DFT results

RPBE//rev-vdW-DF2 predicts that the elementary step cyclo[C(CHC)CCHCHCH]* + O* -> cyclo[C(CHC)CCCHCH]* + OH* on the Ru(0001) surface (remark: not checked against measurements) has a reaction energy relative to isolated adsorbed species, without coadsorbate interactions of 0.73 eV.